Na₃LiS₄ (No. 187) / LDA / orientationally averaged effective hole mass (harmonic average) 0.758 m_0